First-principles data

Within PBE, Sn2SSe in P4/mmm, no. 123 (uniaxial [100] strain of +0.8%) is found to have an energy relative to the unstrained cell of 0.317 meV/atom and a uniaxial stress, positive in tension of 0.476 GPa.